We ran r2SCAN on Bi₂AuAg₇In₄Sb₂ (Cm, No. 8) (remark: doubtful: the cell and its end members may not have kept one structure) and found that its excess enthalpy over a mechanical mixture of Amm2 In₂Au₄BiSb and Amm2 In₂Ag₄BiSb is 0.613 meV per atom.